Calculations on Bi on Si's site next to Bi on Si's site in diamond cubic Si (space group Fd-3m) (charge 0, atom: Bi with 3 Si at 2.64 to 2.65 Å and 1 Bi at 3.19 Å, part of the defect) with PBEsol ΔSCF on r2SCAN geometries (remark: such values missed their lab check, which had only other elements; one k-point can split like atoms by about 0.3 eV; the frozen core may make Bi's shifts too large) yield a core-level Bi 4f binding-energy shift (relative to Bi on Si's site at charge +1) of -0.86 eV.